r²SCAN gives minrecordite (CaZnC₂O₆) an electron effective mass m* of 1.01 m₀.
PET-OMat-S+D3(BJ) (machine-learned potential) gives CsRbAl2BrCl5 [Imm2] (remark: without LO-TO splitting) a highest phonon wavenumber at q = 0 (without LO–TO splitting) of 316 cm^-1.